DFT results

Within PBEsol+D3, the cesium hexaiodostannate(IV) double perovskite (111) surface (20.0 Å film) (remark: doubtful: it includes the strain energy of another functional's geometry) is found to have a surface energy of 0.19 J/m².
Within PBEsol, a neutral Co-on-Ni antisite in CoNiCu (P3m1) (27-atom cell) is found to have a mean outward shift of the defect site's first shell of neighbours of -0.005 Å and a largest shift of a host atom of 0.011 Å.